Calculated properties

Al2YScN4 (P4/mmm) by r²SCAN → mean electron mass 0.35 electron masses
antifluorite Rb2Te (Fm-3m) by PBEsol → mean electron mass 0.29 electron masses
ZrBaO2Cl2 (P4mm), at p = 8 GPa by PBE → mean electron mass 0.72 electron masses
NaH2N (I-4) by r²SCAN → mean electron mass 0.49 electron masses
Na2KBiF6 (Fm-3m) by PW91 → mean electron mass 1.38 electron masses
ordered Sn1.5Ge1.5N4 (C2), uniaxial [100] strain of +0.5% by r²SCAN → mean electron mass 0.14 electron masses
YScSi2O7 (C2) by PBE → mean electron mass 2.13 electron masses
TiSiO4 (F-43m), at 2 GPa by PBEsol (remark: doubtful) → mean electron mass 3.48 electron masses